Task: estimate the r2SCAN+rVV10 result for the band of the rock of CH3 bonded to C (mixed with the C-C stretch of CH2 bonded to C and Si; wag of CH2 bonded to C and Si; one mode per cell) at the reacting site after the step O-H* + Si(nPr)Cl3 → O-Si(nPr)Cl2* + HCl on amorphous SiO2 with 4.1 OH per nm² (1.5 nm² cell) (remark: one small patch, and a learned potential made the glass; the product may have lower forms).
Answer: share of the named motion in the band 37 %